DFT results

## ZnHg2MgTe4 [P3m1, trigonal], +1.12% shear strain between [11-20] and [0001]
HSE06 hybrid DFT results
calculated band gap: 0.86 eV

## GaHf2Sb3 [P-4m2, tetragonal], at 6 GPa
HSE06 hybrid DFT results
calculated band gap: 0.00 eV